Formula	System	Functional	Remark	Result
amorphous InGaZnO4	Zn atom (bonded to 4 O; 3.18 Å from the defect) at an O vacancy holding one H (charge +1; as H on metal; the missing O was bonded to 2 In, 1 Ga and 1 Zn; nearest metals In at 2.0 Å, Zn at 2.1 Å, Ga at 2.2 Å, In at 2.8 Å and Zn at 3.2 Å)	r²SCAN	such values missed their lab check; a learned potential made the glass; the sign means little, as η is near 1	zinc-67 quadrupolar coupling C_Q 21.6 MHz; asymmetry η_Q of the quadrupole coupling tensor 0.90
amorphous In-Ga-Zn oxide (In:Ga:Zn = 1:1:2)	Zn atom (bonded to 4 O at 1.95 to 2.10 Å), defect-free, quenched sample 6	LAK on r2SCAN geometries	such values missed their lab check; a learned potential made the glass	zinc-67 quadrupolar coupling C_Q 24.4 MHz
amorphous In-Ga-Zn oxide (In:Ga:Zn = 2:1:2)	Zn atom (bonded to 4 O; 3.61 Å from the defect) at an O vacancy holding one H (charge -1; as H on metal; the missing O was bonded to 3 In; nearest metals In at 2.1 Å, In at 2.1 Å, In at 2.2 Å, Ga at 3.3 Å and In at 3.3 Å)	r²SCAN	such values missed their lab check; a learned potential made the glass; metals trap two of the electrons, and in HSE06 such forms are almost never as stable as charge +1; the sign means little, as η is near 1	zinc-67 quadrupolar coupling C_Q 25.3 MHz; asymmetry η_Q of the quadrupole coupling tensor 0.91
a-GaZnO (Ga:Zn = 1:1)	Zn atom (bonded to 4 O at 1.90 to 2.06 Å), undefected host, quenched structure no. 2	r²SCAN	such values missed their lab check; a learned potential made the glass	zinc-67 quadrupolar coupling C_Q 21.7 MHz; asymmetry η_Q of the quadrupole coupling tensor 0.84
amorphous multicomponent oxide with In, Ga and Zn cations in a mole ratio of 3:1:1	Zn atom (bonded to 4 O at 1.93 to 2.01 Å), undefected host, quenched structure no. 2	LAK on r2SCAN geometries	such values missed their lab check; a learned potential made the glass	zinc-67 quadrupolar coupling C_Q 22.2 MHz
amorphous multicomponent oxide with In, Ga and Zn cations in a mole ratio of 2:2:1	Zn atom (bonded to 4 O; 2.60 Å from the defect) at interstitial H (charge +1; as a hydroxyl; nearest metals Ga at 2.4 Å, In at 2.5 Å, Ga at 2.5 Å, Zn at 2.6 Å and Ga at 2.9 Å)	HSE06 on r2SCAN geometries	such values missed their lab check; a learned potential made the glass	zinc-67 quadrupolar coupling C_Q 15.0 MHz
a-InZnO (In:Zn = 1:2)	Zn atom (bonded to 4 O; 3.63 Å from the defect) at an O vacancy holding one H (charge -1; as H on metal; the missing O was bonded to 2 In and 2 Zn; nearest metals Zn at 1.9 Å, Zn at 2.0 Å, In at 2.2 Å, In at 2.4 Å and Zn at 3.3 Å)	HSE06 on r2SCAN geometries	such values missed their lab check; a learned potential made the glass; it may ionize in a larger cell; metals trap two of the electrons, and in HSE06 such forms are almost never as stable as charge +1	zinc-67 quadrupolar coupling C_Q 21.9 MHz
amorphous multicomponent oxide with In, Ga and Zn cations in a mole ratio of 3:2:1	Zn atom (bonded to 4 O; 3.77 Å from the defect) at interstitial H (charge -1; as H on metal; nearest metals In at 1.7 Å, In at 2.0 Å, Ga at 2.6 Å, Ga at 2.7 Å and Ga at 3.5 Å)	LAK on r2SCAN geometries	such values missed their lab check; a learned potential made the glass; usually not the lowest form at this charge	zinc-67 quadrupolar coupling C_Q 24.0 MHz
amorphous multicomponent oxide with In, Ga and Zn cations in a mole ratio of 1:3:2	Zn atom (bonded to 4 O and 1 H; to 5 O without the defect; 2.11 Å from the defect) at an O vacancy holding two H (charge 0; as two H on metals; the missing O was bonded to 1 Ga and 3 Zn; nearest metals Ga at 1.8 Å, Zn at 2.0 Å, Zn at 2.2 Å, Zn at 2.2 Å and Ga at 3.0 Å)	HSE06 on r2SCAN geometries	such values missed their lab check; a learned potential made the glass	zinc-67 quadrupolar coupling C_Q -34.3 MHz
a-InZnO (In:Zn = 5:1)	Zn atom (neighbours O at 2.01, 2.09 and 2.13 Å; H at 1.76 and 1.85 Å; nearest metal Zn at 2.88 Å; 1.74 Å from the defect) at an O vacancy holding two H (charge 0; as two H on metals; the missing O was bonded to 4 In and 1 Zn; nearest metals Zn at 1.7 Å, In at 2.4 Å, In at 2.6 Å, In at 2.7 Å and In at 2.7 Å)	HSE06 on r2SCAN geometries	such values missed their lab check; a learned potential made the glass	zinc-67 quadrupolar coupling C_Q -15.3 MHz; asymmetry η_Q of the quadrupole coupling tensor 0.69
amorphous multicomponent oxide with In, Ga and Zn cations in a mole ratio of 5:1:6	Zn atom (bonded to 4 O; 3.84 Å from the defect) at an O vacancy holding one H (charge +1; as H on metal; the missing O was bonded to 3 In; nearest metals In at 2.1 Å, In at 2.3 Å, In at 2.6 Å, In at 2.9 Å and In at 3.3 Å)	HSE06 on r2SCAN geometries	such values missed their lab check; a learned potential made the glass	zinc-67 quadrupolar coupling C_Q 16.8 MHz
a-GaZnO (Ga:Zn = 1:5)	Zn atom (bonded to 4 O at 1.93 to 2.05 Å) (the lower in coupling of 2 such), undefected host, quenched structure no. 2	r²SCAN	such values missed their lab check; a learned potential made the glass	zinc-67 quadrupolar coupling C_Q 20.1 MHz; asymmetry η_Q of the quadrupole coupling tensor 0.33
amorphous multicomponent oxide with In, Ga and Zn cations in a mole ratio of 1:1:4	Zn atom (bonded to 5 O; 3.16 Å from the defect) at interstitial H (charge -1; as H on metal; nearest metals In at 1.8 Å, In at 2.0 Å, Zn at 3.0 Å, Zn at 3.0 Å and Zn at 3.2 Å)	HSE06 on r2SCAN geometries	such values missed their lab check; a learned potential made the glass; usually not the lowest form at this charge; includes a lasting rearrangement of the glass	zinc-67 quadrupolar coupling C_Q -13.2 MHz
amorphous In-Ga-Zn oxide (In:Ga:Zn = 1:3:6)	Zn atom (bonded to 4 O at 1.92 to 2.12 Å), defect-free, quenched sample 3	r²SCAN	such values missed their lab check; a learned potential made the glass	zinc-67 quadrupolar coupling C_Q 27.6 MHz; asymmetry η_Q of the quadrupole coupling tensor 0.56
a-GaZnO (Ga:Zn = 1:2)	Zn atom (bonded to 4 O; 3.85 Å from the defect) at an O vacancy holding one H (charge -1; as H on metal; the missing O was bonded to 4 Zn; nearest metals Zn at 1.6 Å, Zn at 1.8 Å, Zn at 1.9 Å, Zn at 2.1 Å and Zn at 2.9 Å)	LAK on r2SCAN geometries	such values missed their lab check; a learned potential made the glass; it may ionize in a larger cell; metals trap two of the electrons, and in HSE06 such forms are almost never as stable as charge +1	zinc-67 quadrupolar coupling C_Q 31.4 MHz
a-InZnO (In:Zn = 1:3)	Zn atom (bonded to 4 O; 2.68 Å from the defect) at an O vacancy holding one H (charge +1; as H on metal; the missing O was bonded to 1 In and 3 Zn; nearest metals Zn at 1.7 Å, In at 2.1 Å, Zn at 2.2 Å, Zn at 2.5 Å and Zn at 3.1 Å)	LAK on r2SCAN geometries	such values missed their lab check; a learned potential made the glass	zinc-67 quadrupolar coupling C_Q 15.1 MHz